According to r2SCAN+U, monoclinic BaCeCl5 in No. 15 has a 5p orbital population per Ba atom (occupied states) of 6.0, a barium 5p band centre (filled states only, valence band top at zero) of -12.44 eV, a 5d orbital population per Ce atom (occupied states) of 1.5, a 4f orbital population per Ce atom (occupied states) of 1.2, a cerium 4f band centre (filled states only, valence band top at zero) of -0.22 eV and a 3p orbital population per Cl atom (occupied states) of 5.6.

According to r2SCAN + spin-orbit coupling, C9H9N3O2 in P-1 has an energy separation of the spin-split valence bands of 0.00 meV, a VB spin-splitting coefficient α of 0.00 eV Å, a spin splitting ΔCB of 0.00 meV and a CB spin-splitting coefficient α of 0.00 eV Å.

At the r²SCAN level, CdSb-type ZnSb shows an energy above the ground-state hull of 1 meV per atom, a cohesive energy of 2.08 eV atom⁻¹, a density ρ of 6.36 g/cm3 and a formation energy per atom including spin-orbit coupling of -0.070 eV atom⁻¹. When ZnSb (Pbca) is measured, the density is 6.383 g/cm³ and the formation enthalpy is -4.552 kcal/mol, or -0.0987 eV/atom (298 K).

According to r²SCAN, tetragonal Pd3CuZn2 in No. 123 has a volume of 13.7 Å3/atom.

According to r²SCAN, orthorhombic La3Ru3Zn8 in No. 71 has a R(450 nm) of 57 %, a R(550 nm) of 59 %, a R(633 nm) of 62 % and a R(650 nm) of 63 %.

According to r2SCAN+rVV10, monoclinic C2H8AuClN4S2 in No. 15 has a theoretical spin-orbit-corrected direct band-gap energy of 3.05 eV.

According to r2SCAN+rVV10 shifted to the HSE06 gap, trigonal Rb3H2I in No. 164 has an optical absorption edge at 1 μm⁻¹ (direct transitions only) of 4.27 eV, a theoretical E_onset − Eg of 0.03 eV, an optical absorption edge at 10 μm⁻¹ (direct transitions only) of 4.46 eV, a direct optical absorption coefficient α at λ = 589 nm of 0.00 per μm and a photovoltaic efficiency limit of a 0.5 μm film from direct optical transitions of 0.0 %.

According to r2SCAN+rVV10, tetragonal Ba4AuGa in No. 123 has a 4p orbital population per Ga atom (occupied states) of 2.9 and an occupied Ga 4p band centre relative to EF of -0.99 eV.

At the r²SCAN level, CuSc2SbO6 in R3 shows a shear modulus of elasticity of 53.8 GPa, a Young's modulus of 143 GPa, a Poisson's ratio σ of 0.33, a density ρ of 5.15 g/cm3, a bulk modulus B of 137 GPa and a universal anisotropy index A^U of 0.29.

According to r²SCAN, monoclinic KCdBe2F8 in No. 12 has an EFG Vzz (K) of -0.68 ×10²¹ V/m², an electric field gradient asymmetry η at the potassium nucleus of 0.07, a magnitude of e²qQ/h at the K site of 0.995 MHz, a highest pure quadrupole resonance frequency of potassium of 0.498 MHz, an EFG Vzz (Cd) of 8.29 ×10²¹ V/m² and an electric field gradient asymmetry η at the cadmium nucleus of 0.14.

According to r2SCAN+rVV10, orthorhombic RbAgCu2Br4 in No. 23 has a mean Rb Bader volume of 26.8 Å3, a mean Ag Bader volume of 22.8 Å3, a mean Cu Bader volume of 17.7 Å3 and a mean Br Bader volume of 34.4 Å3.

At the r2SCAN+rVV10 level, tetragonal CuInSnSe4 in No. 82 shows a me* of 0.13 m₀.

At the r²SCAN level, monoclinic ScTa2NbC4 in No. 10 (remark: metallic, and in good metals electrons carry most of the heat) shows a bulk modulus divided by modulus of rigidity of 1.34, a longitudinal sound velocity of 7.57 km s⁻¹, a transverse acoustic velocity of 4.64 km s⁻¹, a Debye-averaged speed of sound of 5.12 km s⁻¹, a T_Debye of 678 K and a minimum phonon thermal conductivity of 1.9 W m⁻¹ K⁻¹.

According to r²SCAN, orthorhombic PtAuSn2 in No. 59 has a Bader partial charge averaged over Pt sites of -1.05 e, a Bader partial charge averaged over Au sites of -0.58 e and a Bader partial charge averaged over Sn sites of 0.81 e.

At the r²SCAN level, tetragonal Cu2MgTiS4 in No. 121 shows a VB1–VB2 splitting of 0.00 eV.

According to r2SCAN+rVV10, rhombohedral CdBr2 in No. 166 has an elastic stiffness constant C11 of 52.9 GPa, an elastic stiffness constant C12 of 20.2 GPa, an elastic stiffness constant C13 of 10.4 GPa, an elastic stiffness constant C33 of 23.9 GPa, an elastic stiffness constant C44 of 6.3 GPa and an elastic stiffness constant C14 of -1.7 GPa.